First-principles data

Calculations on a Zn atom (bonded to 4 O at 1.89 to 2.07 Å) in InGaZnO₄ in a low-density amorphous state at 5.53 g/cm³ (quenched structure 5, no defects) with DFT (r2SCAN) (remark: such values missed their lab check; a learned potential made the glass) yield a quadrupole coupling C_Q of ⁶⁷Zn of -20.7 MHz and a field-gradient asymmetry η of 0.52.
Calculations on the etch step (*Ge)(*GeH)2GeH + H2O(g) + H2O(g) → (*GeH)2GeH(OH) + *GeH + H2O(g) (H2O breaking the Ge-Ge back bond, with a second H2O as the proton's relay) on Ge(110), with one H on each top Ge atom (1.36 nm² cell) with rev-vdW-DF2//r²SCAN+rVV10 (remark: not checked against measurements) yield a co-adsorption energy of both molecules before reaction (negative if bound) of -0.50 eV, a reaction energy (from the separated reactants to the separated products) of 0.53 eV, a reaction energy (from the separated reactants to the separated products, at the best site found) of 0.48 eV, a reaction energy (from the separated reactants to the adsorbed products, before desorption) of 0.46 eV and a desorption energy of the gaseous product of 0.07 eV.
Calculations on the reaction Si-O + HCl → Si-Cl + H-O of one molecule with one Si-O bond in vitreous SiO₂ (activated complex for one scissile bond (1.62 Å, chosen for a low TS), attacked Si center bound to 4 O, leaving-group O to 2 Si at 128° to the scissile bond) with r²SCAN+rVV10 (remark: a learned potential made the glass; the highest of 2 saddles; a higher saddle may lie on the way) yield a Bader charge of the attacked Si of 3.17 e, a Bader charge of the leaving O of -1.49 e, a Bader charge of the molecule's Cl of -0.73 e and a Bader charge of the transferred H of 0.68 e.
With BEEF-vdW on rev-vdW-DF2 geometries, we obtain for an ordered monolayer of the carboxylic acid C9H18O2 (R-COOH → RCOO* + H*, R = octyl, H* on a surface anion) on bare (101) surface of anatase TiO₂ (areal density 2.58 nm⁻², 1-molecule supercell) (remark: this kind of calculation missed its lab check; such changes were mostly too negative) a change in work function on coating (the step in the vacuum level, with no band bending) of -1.28 eV.